Calculated properties

r²SCAN+U predicts that monoclinic NiPt2O6 (space group C2/c, no. 15) has a B0 of 106 GPa. HSE06, intrinsic part, bands filled at 300 K gives Pt5Al2O4 (space group P-3m1) an intrinsic spin Hall conductivity calculated with HSE06 of 425 ħ/e S/cm and a HSE06 spin Hall conductivity with spin polarization parallel to the spin current of 467 ħ/e S/cm. r2SCAN meta-GGA gives hexagonal PtAg (space group P-6m2, no. 187) a V/N of 16.1 Å³/atom. r²SCAN+rVV10 predicts that a (010)-oriented monoclinic NaAu4Ga2 surface (space group P21/c, no. 14) has an electron work function of 3.88 eV.